- Y8BiTe4Se3 [R-3m]: BEEF-vdW density of states within about 0.4 eV of the Fermi level 0.487 states/eV per atom
- Pt₃Cs₂Te₄ (110) surface [Fmmm, #69], film 9.0 angstroms in thickness: r2SCAN mean distance to the nearest neighbour 2.868 Å, distance between the film's outermost nuclei 7.524 Å, shortest distance between two atoms 2.504 Å
- RuMgBa₂O₆ [Fm3̄m, #225], substitutional tin impurity at the magnesium site, 1-in-4 replacement: BEEF-vdW (remark: not the ground state; doubtful: it includes the strain energy of another functional's geometry) substitution energy 1.64 eV
- CaHgSn [P63mc], (10-10) surface, 4.2 Å film: r2SCAN surface energy 0.83 J/m2
- CsCaBr3 [Cmcm], (100) surface, 4.3 Å film: HSE06 ionization energy 7.68 eV
- NdIrInAl4 [P4/mmm]: SevenNet-l3i5 (machine-learned potential) volume 19.7 Å³/atom
- Ag₃SiTe₄ [Pmn2₁, #31]: HSE06 (remark: doubtful: it includes the strain energy of another functional's geometry) formation energy -0.13 eV/atom
- Rh₃W [P6₃/mmc, #194]: LDA density of states within about 0.4 eV of the Fermi level 0.688 states/eV per atom